Simulation summary

GGA-PBEsol gives o-hafnium(IV) oxide (Pca2₁) (+2% strain along the [100] axis, no transverse cell relaxation) a harmonic average of the effective mass of holes over crystal directions of 1.957 m0, an elastic strain energy of 5.241 meV/atom and an axial stress under uniaxial loading (tensile positive) of 7.284 GPa.

DFT-LDA gives SnWO5 (I4mm) (remark: doubtful) a harmonic average of the effective mass of holes over crystal directions of 1.483 m0.